DFT results

1. MgPd5Ag4 (P4/mmm), (110) facet, 8.9 Å film: DFT-r2SCAN DOS near E_F (about ±0.2 eV) 0.300 states/eV per atom
2. CuGe (P63/mmc): HSEsol+SOC DOS near E_F (about ±0.2 eV) 0.289 states/eV per atom, mean Fermi speed 12.77 10⁵ m/s
3. Sc4Pd2Ag (R-3m): DFT-HSE06 DOS near E_F (about ±0.2 eV) 0.597 states/eV per atom
4. NbNi2Te2Se (P21/m), sheet, 2 layers: rVV10 DOS near E_F (about ±0.2 eV) 0.523 states/eV per atom
5. YPt2Cu (I4/mmm), (100) facet, 4.1 Å film: DFT-HSE06 DOS near E_F (about ±0.2 eV) 0.323 states/eV per atom
6. Ti3GaAl2, (100) film, about 8 Å thick ({112} on the underlying tetragonal axes), with In for the outermost Al: DFT-PBEsol DOS near E_F (about ±0.2 eV) 1.243 states/eV per atom
7. Mn2AlSi, (100) film, about 8 Å thick (on the ordered crystal's own axes): DFT-HSE06 DOS near E_F (about ±0.2 eV) 0.262 states/eV per atom, spin polarization ratio near the Fermi energy 0.65 %, max. atomic spin moment m_s 3.629 Bohr magnetons
8. Ru2NiAl3 (P4/mmm), (110) facet, 8.4 Å film: MGGAC DOS near E_F (about ±0.2 eV) 0.643 states/eV per atom